Calculated properties

Task: estimate the DFT-r2SCAN result for SrNi2Sn (P6_3/mmc).
Answer: ΔE_f -0.32 eV atom⁻¹

Q: What does DFT-r2SCAN give for Ba5Pt2Sn (I4/mcm)?
A: The inverse volume compressibility is 28.0 GPa.

Task: estimate the DFT-r2SCAN result for Nb3Mo2Au (P4/mmm).
Answer: volume-normalized absorption cross section of a small nanosphere in water (400–700 nm) 10 μm²/μm³ and volume-normalized absorption cross section of a small nanosphere in water (700–1350 nm) 3.2 μm²/μm³

Q: What does r²SCAN+rVV10 give for K2AgAsBr6 (R-3)?
A: The number of 4p electrons per arsenic atom in filled states is 2.4, the number of 4p electrons per bromine atom in filled states is 5.5 and the normalized first moment of the occupied Br 4p projected density of states about the VBM is -2.49 eV.

Task: estimate the DFT-r2SCAN result for recoil-free γ-ray resonance absorption by iridium-193 in CaIrInGa (C2/m).
Answer: Ir isomer shift δ (vs. Ir metal) 0.61 mm/s

Q: What does DFT-r2SCAN give for Mg3Al2 (Cmmm)?
A: The imaginary part of the interband dielectric function at 0.5 eV is 123, the imaginary part of the interband dielectric function at 0.75 eV is 67, the imaginary part of the interband dielectric function at 1 eV is 48, the imaginary part of the interband dielectric function at 1.25 eV is 33, the imaginary part of the interband dielectric function at 1.5 eV is 23 and the imaginary part of the interband dielectric function at 2 eV is 14.

Q: What does DFT-r2SCAN give for Cs3KTe2O8 (P-3m1)?
A: The principal EFG component V_zz at the K site is -1.04 ×10²¹ V/m², the EFG asymmetry parameter η at the K site is 0.00, the modulus of the potassium nuclear quadrupole coupling e²Qq/h is 1.52 MHz, the highest-frequency K NQR line is 0.758 MHz, the principal EFG component V_zz at the Te site is -3.84 ×10²¹ V/m² and the EFG asymmetry parameter η at the Te site is 0.00.

Q: What does DFT-r2SCAN give for Cu2MgSiSe4 (Pmn21)?
A: The shear elastic modulus is 25.5 GPa, the elastic modulus (E) is 67.8 GPa, the Poisson's ratio ν is 0.33, the calculated density is 4.68 g/cm³, the inverse volume compressibility is 65.2 GPa and the elastic anisotropy index Aᵁ is 0.20.
Experiment gives it a density of 4.676 g/cm³ (orthorhombic, single crystal, calculated from X-ray cell).

Q: What does DFT-r2SCAN give for BaSr4Ca4 (I4/mmm)?
A: The shear elastic modulus is 7.2 GPa, the elastic modulus (E) is 18.3 GPa, the Poisson's ratio ν is 0.27, the calculated density is 2.33 g/cm³, the inverse volume compressibility is 13.4 GPa and the elastic anisotropy index Aᵁ is 2.6.

Task: estimate the r²SCAN+U+rVV10 result for Tl5MnCl8 (Cmmm).
Answer: electron DOS mass m_de 10 mₑ, 300 K effective density of conduction-band states N_C 8.5e+20 per cm³, energy of the next same-spin conduction band above the lowest conduction band 2.57 eV, hole effective mass 0.80 mₑ, hole DOS mass m_dh 1.6 mₑ and effective DOS N_v (T = 300 K) 5.3e+19 per cm³

Task: estimate the r²SCAN+U result for Ni2P3O10 (P2_1/m).
Answer: slope of E_g versus pressure -10.4 meV/GPa, theoretical band gap volume deformation potential 1.04 eV, theoretical derivative of the smallest direct gap with respect to ln V 0.99 eV, logarithmic derivative of the magnetic moment with respect to volume 0.39 and inverse volume compressibility 100 GPa

Task: estimate the DFT-r2SCAN result for GdTa4O12 (Pm).
Answer: number of 5d electrons per gadolinium atom in filled states 1.1, normalized first moment of the occupied Gd 5d projected density of states about the VBM -2.95 eV, number of 4f electrons per gadolinium atom in filled states 7.1, normalized first moment of the occupied Gd 4f projected density of states about the VBM -2.60 eV, number of 5d electrons per tantalum atom in filled states 2.3 and normalized first moment of the occupied Ta 5d projected density of states about the VBM -3.83 eV

Q: What does r²SCAN+rVV10 give for PbRhH2F8 (C2/m)?
A: The Bader partial charge averaged over Pb sites is 1.67 e, the Bader partial charge averaged over Rh sites is 2.01 e, the Bader partial charge averaged over H sites is 0.75 e and the Bader partial charge averaged over F sites is -0.65 e.

Q: What does r²SCAN+rVV10 give for C14H13NO3S (P-1)?
A: The cell volume per atom is 9.5 A^3/atom.

Task: estimate the r²SCAN+rVV10 result for GaGeS3 (C2/m).
Answer: number of 4s electrons per gallium atom in filled states 1.1, normalized first moment of the occupied Ga 4s projected density of states about the VBM -6.31 eV, number of 4p electrons per gallium atom in filled states 1.8, number of 4s electrons per germanium atom in filled states 1.2, normalized first moment of the occupied Ge 4s projected density of states about the VBM -10.34 eV and number of 4p electrons per germanium atom in filled states 2.2

Task: estimate the r²SCAN+U+rVV10 shifted to the HSE06 gap result for Cs4MnSbCl12 (P4/mmm).
Answer: RI at 589 nm (polarization ⊥ c) 1.92 and n (E ∥ c, λ = 589 nm) 2.04

Task: estimate the r²SCAN+rVV10 result for SrMgAsBr (R-3m).
Answer: theoretical direct band gap 2.75 eV

Task: estimate the r²SCAN+U result for AgMn4O8 (C2/m).
Answer: magnetization M 1.00 Bohr magnetons per atom

Q: What does DFT-r2SCAN give for Ca4Ni3Ga (Pmm2)?
A: The ΔE_f is -0.19 eV atom⁻¹.

Q: What does DFT-r2SCAN give for NbSnSb (Fddd)?
A: The volume-normalized absorption cross section of a small nanosphere in water (400–700 nm) is 8.4 μm²/μm³ and the volume-normalized absorption cross section of a small nanosphere in water (700–1350 nm) is 3.3 μm²/μm³.

Task: estimate the DFT-r2SCAN result for Sc4Se5S (C2/m).
Answer: imaginary part of the interband dielectric function at 3 eV 11 and imaginary part of the interband dielectric function at 5 eV 7.6

Q: What does r²SCAN+U give for triple perovskite barium cobalt niobate?
A: The single-crystal elastic constant C11 is 260 GPa, the single-crystal elastic constant C12 is 94.3 GPa, the single-crystal elastic constant C13 is 84.5 GPa, the single-crystal elastic constant C33 is 279 GPa, the single-crystal elastic constant C44 is 67.3 GPa and the single-crystal elastic constant C14 is 14.1 GPa.

Q: What does DFT-r2SCAN give for Dy2O2(SO4) (C2/c)?
A: The mean Dy Bader volume is 13.4 Å³, the mean S Bader volume is 3.2 Å³ and the mean O Bader volume is 12.5 Å³.

Task: estimate the DFT-r2SCAN result for Sc4AgIn (C2/m).
Answer: plasma energy ħω_p 3.26 eV, root-mean-square Fermi velocity 4.39 ×10⁵ m/s, product of resistivity and mean free path 21.5 ×10⁻¹⁶ Ω m², minimum plasma frequency 2.26 eV, plasma frequency along the direction where it is highest 4.22 eV and figure of merit ρλ along the optimal transport axis 13.2 ×10⁻¹⁶ Ω m²

Task: estimate the r²SCAN shifted to the HSE06 gap result for BiGeSbO6 (P312).
Answer: refractive index in the long-wavelength limit 2.09, high-frequency dielectric constant 4.36, index of refraction at 589 nm 2.15, birefringence Δn at long wavelengths 0.001, birefringence value (Δn) at λ = 589 nm 0.003 and Abbe number 26

Task: estimate the DFT-r2SCAN result for In3VO7 (Cmcm).
Answer: ratio of bulk to shear moduli (K/G) 2.45, speed of longitudinal sound waves 6.38 km s⁻¹, transverse sound velocity 3.28 km s⁻¹, mean acoustic wave velocity 3.67 km s⁻¹, Debye characteristic temperature 478 K and minimum lattice contribution to the thermal conductivity 1.4 W/(m K)

Q: What does r²SCAN shifted to the HSE06 gap give for SrSiN2 (Cmce)?
A: The refractive index in the long-wavelength limit is 2.07, the high-frequency dielectric constant is 4.28, the index of refraction at 589 nm is 2.12, the birefringence Δn at long wavelengths is 0.015, the birefringence value (Δn) at λ = 589 nm is 0.014 and the Abbe number is 31.

Q: What does DFT-r2SCAN give for CaY2Ni4In2 (C2/m)?
A: The NN Ni–Ni separation is 2.39 Å, the NN Ni–In separation is 2.54 Å, the NN Ca–Ni separation is 2.81 Å and the NN Y–Ni separation is 2.85 Å.

Q: What does DFT-r2SCAN give for BaCaLa2Co (P4/mmm)?
A: The number of 3d electrons per cobalt atom in filled states is 8.0 and the barycentre of the filled part of the Co 3d band referenced to the Fermi energy is -1.66 eV.

Task: estimate the DFT-r2SCAN result for La4RuSb (P2_1/m).
Answer: PDOS(E_F) of lanthanum 5d orbitals per eV per atom of La 0.82, PDOS(E_F) of lanthanum 4f orbitals per eV per atom of La 0.083, PDOS(E_F) of ruthenium 4d orbitals per eV per atom of Ru 0.28, PDOS(E_F) of antimony 5s orbitals per eV per atom of Sb 0.012 and PDOS(E_F) of antimony 5p orbitals per eV per atom of Sb 0.15

Q: What does DFT-r2SCAN give for strontium gadolinium tantalate (Sr2GdTaO6) (C2/m)?
A: The site-resolved magnetic moment (Gd) is 6.84 μ_B.

Q: What does DFT-r2SCAN give for Ag2ScTi2S6 (P-31m)?
A: The cell volume per atom is 19.4 A^3/atom.